Computed values

We ran r2SCAN+D3(BJ) on Ge11Si (space group P3m1, No. 156) and found that its hole effective mass (harmonic mean over directions) is 0.077 m_0.

We ran MS2 on Sn3SiC4 (space group P-43m, No. 215) (-0.5% (001) biaxial strain) and found that its hole effective mass (harmonic mean over directions) is 0.498 m_0.